First-principles data

We ran LAK on r²SCAN geometries on an O atom (bonded to 2 In and 2 Zn; 3.21 Å from the defect) at interstitial H (charge -1; as a hydroxyl; nearest metals Zn at 2.4 Å, Zn at 2.6 Å, In at 2.8 Å, In at 2.8 Å and In at 2.9 Å) in a-InGaZnO4 (remark: such values missed their lab check; a learned potential made the glass; it may ionize in a larger cell; metals trap two of the electrons, and in HSE06 such forms are almost never as stable as charge +1) and found that its C_Q (e²qQ/h) of ¹⁷O is -3.40 MHz.